Simulation summary

tetragonal Li2MgTiO4 (I-4) by r2SCAN, of the electrons alone, at long wavelengths → RI 1.757, double refraction 0.023
tetragonal K2TiOF4 (P4mm) by hybrid DFT (HSE06) → computed smallest direct gap 5.62 eV
tetragonal Ta4NiC (P4/mcc) by a sum over the Fermi surface (r2SCAN on LDA's structure, without spin-orbit coupling) → resistivity × electron MFP, worst axis 19.1 10⁻¹⁶ Ω m², majority-minus-minority spin polarisation of the current 0.0 %
trigonal K2GeTeO6 (P-31c) by DFT (r2SCAN) → V_zz(K) -3.39 10²¹ V/m², field-gradient asymmetry (V_xx − V_yy)/V_zz at the K nucleus 0.00, ³⁹K pure quadrupole resonance frequency 2.47 MHz, magnitude of e²qQ/h for ³⁹K 4.94 MHz
monoclinic Y3RuI3 (P21/m) by r2SCAN+rVV10 → majority-minus-minority spin polarisation of the current 0.0 %, √⟨v_F²⟩ 1.81 10⁵ m/s, smallest principal value of the plasma frequency tensor 0.38 eV, bulk resistivity times mean free path, ρ_0λ 140.9 10⁻¹⁶ Ω m², (ρλ)_min (best transport axis) 62.6 10⁻¹⁶ Ω m², resistivity × electron MFP, worst axis 452.9 10⁻¹⁶ Ω m²
trigonal KBa (P-3m1) by DFT (r2SCAN) → volumetric mass density 2.04 g/cc, atomization energy per atom 1.43 eV/atom, density of states at the Fermi energy 0.83 per eV per atom
orthorhombic LuCu3Ga2 (Cmmm) by DFT (r2SCAN) → formation energy from the elements -0.4 eV/atom
SrIn4 (I4/mmm), wavelength: 300, thickness: 10 by DFT (PBEsol) → smallest principal plasma frequency ħω_p 2.74 eV, middle principal plasma frequency normalised by the highest 1, R(300 nm) 71 %, plasmonic figure of merit −ε′/ε″ at 300 nm 1.57, CIE 1976 lightness (L*) 85, a* -2
rhombohedral Ca2Cu12Al5 (R-3m) by DFT (r2SCAN) → solar absorptance of a flat surface 26 %, plasmonic figure of merit −ε′/ε″ at 800 nm 1.28, R(800 nm) 82 %, daylight transmittance at a film thickness of 10 nm 33 %, polarization-dependent reflectance difference (800 nm) 1 points, middle principal plasma frequency normalised by the highest 0.94
tetragonal Pt2Cd2In (P4/mbm) by DFT (r2SCAN) → computed electronic band gap 0.0 eV
triclinic BaUO2F4 (P-1) by DFT (r2SCAN) → magnetic moment 0.0 Bohr magnetons per atom
hexagonal Ti3Se3S (P63/m) by DFT (r2SCAN) → volume 21 Å3/atom
orthorhombic Mo2PdAl2B2 (Cmmm) by DFT (PBEsol) → magnetic moment 0.0 Bohr magnetons per atom
orthorhombic KSrAs (Pnma) by r2SCAN+rVV10 → formation energy from the elements -1.0 eV/atom
trigonal CdTi(BO3)2 (P-31c) by hybrid DFT (HSE06) → computed electronic band gap 4.5 eV
orthorhombic Li3H2F (Immm) by hybrid DFT (HSE06) → computed smallest direct gap 6.24 eV
BaPbF4 (P4/mmm) by DFT (r2SCAN) → formation energy from the elements -3.4 eV/atom
rhombohedral AgZn4Te4Br (R3m) by r2SCAN+rVV10 → volume 28 Å3/atom
NaLi2Sb (Fm-3m) by DFT (r2SCAN) → clamped-ion dielectric permittivity ε(∞) 7.73
orthorhombic Ca2Si (Pnma) by DFT (r2SCAN) → clamped-ion dielectric permittivity ε(∞) 12.65, wavenumber of the lowest optical phonon at the Γ point 94 cm^-1, maximum zone-center phonon frequency with LO-TO splitting 303 cm^-1
tetragonal KBr2Cl (P4/mmm) by r2SCAN+rVV10 → wavenumber of the lowest optical phonon at the Γ point -45 cm^-1, maximum zone-center phonon frequency with LO-TO splitting 266 cm^-1
orthorhombic CaCuH (Cmcm) by PBEsol with the coupling to phonons → γ 2.28 mJ/(mol K²)
tetragonal LiTaPt2 (I4/mmm) by DFT (r2SCAN) → r2SCAN electron-phonon resistivity at 300 K in the lowest-resistivity direction 14.90 μΩ cm, ratio of the largest to the smallest principal resistivity calculated with r2SCAN 1.46, phonon-limited resistivity at 77 K from the Ziman formula (r2SCAN) 3.56 μΩ cm, r2SCAN relative temperature coefficient of the electron-phonon resistivity, d(ln ρ)/dT, at 300 K 0.36 % per K, τ_Drude(300 K) 34.9 fs, ħω_p (r²SCAN) 2.73 eV
Sr3Tl2I2 (I4/mmm) by r2SCAN+rVV10 → magnetic moment 0.0 Bohr magnetons per atom
cubic calcium indium oxide (Fd-3m) by hybrid DFT (HSE06) → computed electronic band gap 3.6 eV; vs experimental value: CaIn2O4 (Pnma): band gap 3.2 eV (powder, approximate, RuO2-loaded photocatalyst)
hexagonal CsMgCl3 (P63/mmc) by DFT (r2SCAN) → formation energy from the elements -2.3 eV/atom
rhombohedral PbHgSb2Te4 (R-3m) by r2SCAN+rVV10 → volumetric mass density 7.54 g/cc, atomization energy per atom 2.60 eV/atom, density of states at the Fermi energy 0.012 per eV per atom
monoclinic technetium trioxide fluoride (P21/c) by r2SCAN+rVV10 with independent particles and HSE06's gap, where absorption reaches 1 per μm → E(α = 1 μm⁻¹) 4.34 eV
tetragonal KNaAgPS4 (I-4) by DFT (r2SCAN) → formation energy from the elements -0.8 eV/atom
tetragonal K4SeS (P4/mmm), gap: G0W0, wavelength: 589, thickness: 500 by r2SCAN with independent particles and G0W0's gap, at 589 nm → refractive index n at 589 nm (below the direct band gap) 1.74, birefringence at 589 nm (if below the direct band gap) 0.001
cubic caesium telluride (Fm-3m) by r2SCAN+rVV10 → volume 58 Å3/atom
tetragonal AgBrF (P4/mmm) by DFT (r2SCAN) → smallest principal plasma frequency ħω_p 4.26 eV, solar absorptance of a flat surface 28 %, plasmonic figure of merit −ε′/ε″ at 1550 nm 2.79, R(1550 nm) 89 %, polarization-dependent reflectance difference (1550 nm) 6 points